DFT results

compound	space group	system	theory	remark	¹⁷⁷Hf Fermi contact hyperfine interaction [MHz]	dipolar ¹⁷⁷Hf hyperfine coupling constant T (A∥ = a$_{iso}$ + 2T) [MHz]
monoclinic HfO$_{2}$	P2$_{1}$/c, #14	H$_\text{i}$–F$_\text{i}$ complex, charge +1, spin 1/2, about C1 symmetry, nucleus: Hf with 7 O at 2.05 to 2.32 Å and 1 F at 2.22 Å, 2.21 Å from the atom with the most spin	PBEsol on HSE06 geometries	the isotropic part lacks core polarization	-7.09	0.93